DFT results

r2SCAN with HSE06 band edges gives the Y5Si3/6H-SiC (000-1) metal-semiconductor junction (remark: this method failed its lab check) a Schottky barrier Φn of 2.38 eV and a Schottky barrier Φp of 0.53 eV.
r2SCAN with HSE06 band edges gives NbGe2 on InGaAs2(110) (remark: this method failed a lab check: a barrier's change between two contacts on one III–V crystal; this method failed a lab check: a barrier's change between two nitrides or other such compounds on Si or Ge) a Schottky barrier Φn of -0.07 eV and a Schottky barrier Φp of 0.58 eV.